Calculated properties

compound	space group	case	method	remark	result	observed
wurtzite zinc selenide	P63mc	beryllium atom occupying a zinc lattice site (BeZn), on 1 of 24 sublattice sites	r²SCAN+D3(BJ)	-	substitutional energy -0.05 eV	-
rhombohedral MgIn8Bi6	R-3	neutral interstitial indium (In_i), 30 atoms/cell	GGA-PBEsol	-	near-Fermi-level density of states (DOS, window half-width ≈ 0.4 eV) 0.446 states/eV per atom	-
In2S2Se	-	ultrathin sheet	MS0	-	conduction band minimum below the vacuum level 5.82 eV	-
ZrTeS4	-	neutral antisite tellurium on the zirconium sublattice (TeZr) in a sheet, 36 atoms/cell	HISS	-	conduction band minimum below the vacuum level 4.75 eV	-
orthorhombic Ca5Sn3H	Fmmm	neutral hydrogen monovacancy (VH), 36 atoms per supercell, pure elements as reference	r²SCAN	-	formation enthalpy 0.87 eV	-
RbLiCdS2	C2/m	(010) surface, 8.4 Å film	GGA-PBEsol	-	conduction band minimum below the vacuum level 2.72 eV	-
rhombohedral BaPdCuGa	R3m	-	MACE-MPA-0 (machine-learned potential)	-	average volume per atom 24.1 Å3/atom	-
tetragonal AuTlS2	P4/mbm	(1 0 0) surface, t_film = 11.1 Å	GGA-PBEsol	-	valence band maximum below the vacuum level 5.10 eV	-
rhombohedral Sc4IrCo2	R-3m	neutral antisite cobalt on the iridium sublattice (CoIr), 28 atoms/cell	TM	-	near-Fermi-level density of states (DOS, window half-width ≈ 0.4 eV) 0.677 states/eV per atom	-
MgHf4Zr5	P4/mmm	(101) surface, 9.3 Å film	LDA	-	near-Fermi-level density of states (DOS, window half-width ≈ 0.2 eV) 1.485 states/eV per atom	-
NbWAl6	C2/m	neutral Al vacancy (next to 8 Al, 3 Nb and 1 W), 24-atom cell, from the pure elements	MACE-MPA-0 (machine-learned potential)	-	formation enthalpy 1.92 eV	-
rhombohedral Sc4PdCu2Ga	R-3m	neutral antisite gallium on the scandium sublattice (GaSc) (8-fold site), 32 atoms per supercell, pure elements as reference	GGA-PBEsol	-	formation enthalpy 0.67 eV	-
tetragonal TiNi5As	P4/mmm	-	HSE	-	near-Fermi-level density of states (DOS, window half-width ≈ 0.4 eV) 0.315 states/eV per atom	-
monoclinic CaLa2ZrO6	P21/c	(0 1 0) surface, t_film = 12.0 Å	r²SCAN+D3(BJ)-ATM	-	surface energy 1.25 J m⁻²	-
CoPdNi2	I-4m2	(100) surface, 3.6 Å film	PET-OMat-S (machine-learned potential)	-	surface energy 1.94 J m⁻²	-
GaAl3P3As	-	thin film exposing the (11-20) face, roughly 10 angstroms thick, using the ordered phase's crystallographic axes, outermost arsenic atoms replaced by nitrogen	HSE	-	valence band maximum below the vacuum level 6.04 eV	-
tetragonal tin monosulfide	P4/nmm	(0 0 1) surface, t_film = 11.8 Å	GGA-PBEsol	-	valence band maximum below the vacuum level 4.37 eV	SnS (Pnma): ionisation energy = 4.71 eV (single crystal, 300 K, XPS)
orthorhombic BaPdZn2	Cmcm	-	r²SCAN	-	near-Fermi-level density of states (DOS, window half-width ≈ 0.2 eV) 0.441 states/eV per atom	-
orthorhombic V2TiO5	Cmcm	(0 1 0) surface, t_film = 9.6 Å	r²SCAN	-	maximum spin magnetic moment on a single atom 1.598 μB	-
monoclinic Sr10Si10O	C2/m	neutral silicon monovacancy (VSi) (6-fold site), 42 atoms/cell	HSE	-	near-Fermi-level density of states (DOS, window half-width ≈ 0.4 eV) 0.227 states/eV per atom	-
orthorhombic Cd2OSe	Cmc21	(1 0 0) surface, t_film = 7.5 Å	LDA	-	valence band maximum below the vacuum level 6.02 eV	-
monoclinic BaSr4Ca8	C2/m	(0 1 0) surface, t_film = 8.5 Å	GGA-PBEsol	-	surface energy 0.44 J m⁻²	-
orthorhombic AgInHfS4	Imma	neutral hafnium monovacancy (VHf), 56 atoms/cell	r²SCAN	-	calculated largest energy gap near the Fermi level 1.130 eV; calculated ε(lowest unoccupied) − ε(highest occupied) 0.000 eV	-
rhombohedral MgFeSn2O6	R3	neutral antisite tin on the iron sublattice (SnFe), 40 atoms per supercell, pure elements as reference	r²SCAN	doubtful: the reference from which the result counts may be unsound	formation enthalpy 0.84 eV	-